Simulation summary

Within B2GP-PLYP-D3(BJ)//ωB97X-D3(BJ), the gas-phase dissociative ionization e⁻ + SnCl2(NEt2) → SnCl(NEt2) + Cl⁺ + 2 e⁻ (remark: not checked against measurements) is found to have a minimum energy thermochemically required for the reaction at 0 K of 15.02 eV.

HfO2, orthorhombic, space group Pbcn (No. 60) (εxx = εyy = +2% referred to the polar phase's (011) plane, this phase's own lowest-energy orientation) was studied in r²SCAN+rVV10 (remark: not checked against measurements), where its calculated energy band gap equals 5.24 eV.

Within DD-r²SCAN, N_O in β-gallium sesquioxide (charge-state-specific ground-state geometry) (remark: not checked against measurements) is found to have a defect relaxation volume for q = 0 of 2.2 Å^3.

An O atom (bonded to 3 Ga; 2.86 Å from the defect) at an O vacancy holding one H (charge +1; as H on metal; the missing O was bonded to 1 In and 3 Ga; nearest metals Ga at 2.0 Å, In at 2.3 Å, Ga at 2.4 Å, Ga at 2.9 Å and In at 3.6 Å) in a-InGaO (In:Ga = 1:5) was studied in LAK on r²SCAN geometries (remark: such values missed their lab check; a learned potential made the glass), where its C_Q(¹⁷O) equals 5.41 MHz.

A surface Si atom (bonded to 3 Si, and to C of the adsorbate; 1.4 Å below the adsorbate-free surface's top heavy atom) beside reacted AlMe2Cl (split into CH3AlClF (with F from the slab, on F) and CH3 (on Si)) on F/Si(100)-(2×1) (1 ML, one F per dimer atom) (coverage = 0.85/nm2) was studied in r²SCAN+rVV10 (remark: other products may be lower), where its minimum bond distance r_min(Si–Si) equals 2.35 Å, its longest Si–Si bond length equals 2.41 Å and its bond length between surface Si and adsorbate C equals 1.88 Å.

Within CCSD(T)//ωB97X-D3(BJ), the gas-phase dissociative electron attachment e⁻ + GaF3(C2H4) → GaF3⁻ + C2H4 (remark: not checked against measurements) is found to have a minimum energy thermochemically required for the reaction at 0 K of -1.09 eV.

a freestanding ZrO2 membrane with (101) faces and 4 cation layers, derived from the polar oIII polymorph (Pca2_1) (polarized along c, with F⁻ adsorbates on the positive surface and fluorine substituted for oxygen on the negative, each at a coverage of 1 per 37 Å²) was studied in LDA on r²SCAN+rVV10 geometries (remark: not checked against measurements), where its surface energy γ (mean of both faces, relative to the crystal and free HF and H2O at 0 K) equals 1.13 J m-2, its energy above the monoclinic bulk (space group P21/c), with HF and H2O referenced to the free molecules at 0 K equals 695.5 meV per cation, its parent bulk phase energy with the monoclinic (P21/c) bulk set to zero equals 40.1 meV per cation, its energy change relative to the clean slab per surface charge pair added, with HF uptake and H2O release (negative if favourable) equals -3.232 eV and its vacuum level difference between the polar faces (positive minus negative) equals -0.65 eV.

Within PBEsol ΔSCF on r²SCAN+rVV10 geometries, a Hf atom (in C8H21HfN2O2; bonded to O and 2 N, and to 2 O of the surface) of the adsorbed product of the step O-Hf(NEtMe)3* + glycol → O-Hf(NEtMe)2(OCH2CH2OH)* + HNEtMe (earlier: Hf(NEtMe)4 binds at O-H and loses NEtMe as HNEtMe) on OH-terminated α-cristobalite SiO2(101) bearing 4.9 single Si–OH groups per square nanometer (coverage = 0.61/nm2) (remark: its lab check passed, but had no case like this; its calibration, in a metal, may not carry over; the product may have lower forms; less sure for a transition metal in a compound) is found to have an EB(Hf 4f7/2) (adsorbate-free surface E_vac = 0, calibrated to one experimental line) of 21.06 eV.